Q: What does r²SCAN give for the SnPd4Sb3 (011) surface [Imm2, no. 44]?
A: The E_surf is 0.89 J m-2.

Task: estimate the r²SCAN result for the (101) surface of ScNi4Si [Cccm] (no spin).
Answer: E_surf 2.03 J m-2

Q: What does r²SCAN+rVV10 give for the (0001) surface of SbTe3 [P-3m1]?
A: The E_surf is 0.19 J m-2.

Q: What does r²SCAN+rVV10 give for the RuMoV2 (111) surface [Fm-3m, no. 225]?
A: The E_surf is 3.72 J m-2.

Task: estimate the r²SCAN result for the Zr2Se (110) surface [Pnnm, no. 58].
Answer: E_surf 1.38 J m-2

Q: What does r²SCAN give for the Ru2Zr8N5 (01-13) surface [P-3m1, no. 164]?
A: The E_surf is 1.71 J m-2.

Q: What does r²SCAN give for the WO3 (01-15) surface [R3c, no. 161] (remark: perhaps lowered by a distortion)?
A: The E_surf is 0.69 J m-2.

Q: What does r²SCAN give for the SnNaP (10-13) surface [P63mc, no. 186] (remark: may be polar)?
A: The E_surf is 0.64 J m-2.

Q: What does r²SCAN give for the 2H-AlCuO2 (10-10) surface [P63/mmc, no. 194]?
A: The E_surf is 1.15 J m-2.

Task: estimate the r²SCAN result for the MoTiB3 (111) surface [Cmcm, no. 63].
Answer: E_surf 2.91 J m-2

Q: What does r²SCAN+rVV10 give for the GaIn2Rh (101) surface [P42/mnm, no. 136]?
A: The E_surf is 1.13 J m-2.

Q: What does r²SCAN+rVV10 give for the AlGaIn2Te4 (321) surface [I-42m, no. 121]?
A: The E_surf is 0.35 J m-2.

Task: estimate the r²SCAN+rVV10 result for the (10-13) surface of Sr2AgAsTe [P63/mmc].
Answer: E_surf 0.86 J m-2

Task: estimate the r²SCAN result for the (120) surface of CaBe2Al2N4 [P4/m].
Answer: E_surf 1.63 J m-2

Task: estimate the r²SCAN result for the (103) surface of NdCu2Si2 [I4/mmm].
Answer: E_surf 1.35 J m-2

Task: estimate the r²SCAN+rVV10 result for the Ca3NF3 (210) surface [Pm-3m, no. 221].
Answer: E_surf 1.03 J m-2

Q: What does r²SCAN+rVV10 give for the Bi3Sr3Ba4KTe3 (100) surface [P21/m, no. 11] (remark: perhaps lowered by a distortion)?
A: The E_surf is 0.51 J m-2.

Task: estimate the r²SCAN+rVV10 result for the (10-13) surface of Ga3AlTe4 [P3m1] (remark: may be polar).
Answer: E_surf 0.60 J m-2

Q: What does r²SCAN give for the WTi3C4 (100) surface [Cmmm, no. 65]?
A: The E_surf is 1.67 J m-2.

Q: What does r²SCAN give for the Cu4CoGe (001) surface [P21/m, no. 11] (no spin)?
A: The E_surf is 1.55 J m-2.

Q: What does r²SCAN give for the Al5Ti2Ge (110) surface [Cmmm, no. 65]?
A: The E_surf is 1.45 J m-2.

Task: estimate the r²SCAN+rVV10 result for the GaZn2GeSiAs5 (041) surface [C2221, no. 20].
Answer: E_surf 0.92 J m-2

Task: estimate the r²SCAN result for the Mg2ScSi2 (101) surface [P4/mbm, no. 127].
Answer: E_surf 1.01 J m-2

Q: What does r²SCAN give for the Cu2IrRh (104) surface [P4/nmm, no. 129]?
A: The E_surf is 2.04 J m-2.